Computed values

## amorphous InGaZnO4 quenched at 270 K/ps, O atom (bonded to 2 Ga and 1 Zn; to 2 Ga and 2 Zn without the defect; 3.54 Å from the defect) at an O vacancy (charge +2; the missing O was bonded to 1 In and 2 Zn; nearest metals Zn at 2.6 Å, Zn at 2.7 Å, In at 3.1 Å, Zn at 3.5 Å and Ga at 3.6 Å)
r2SCAN results
remark: not checked against measurements; a learned potential made the glass; includes a lasting rearrangement of the glass; without the cell's charged background, about 0.2 eV higher per unit of positive charge; with the core hole its sign may differ
initial-state O 1s binding-energy shift (relative to its element's mean in the defect-free film): 0.07 eV
initial-state O 1s binding-energy shift (relative to the same atom without the defect): 0.05 eV